[DFT (r2SCAN)] a-InGaZnO4 at a low density of 4.75 g/cm³, Zn atom (bonded to 3 O; to 4 O without the defect; 2.24 Å from the defect) at an O vacancy (charge 0; the missing O was bonded to 1 In, 1 Ga and 1 Zn; nearest metals Ga at 1.5 Å, In at 1.9 Å, Zn at 2.2 Å, Ga at 3.3 Å and Ga at 3.4 Å) (remark: not checked against measurements; a learned potential made the glass; with the core hole its sign may differ): Zn 1s binding energy shift without final-state effects, relative to the Zn average in the defect-free film = 0.51 eV, ΔEB(Zn 1s, initial state) with respect to the same site in the defect-free cell = 1.07 eV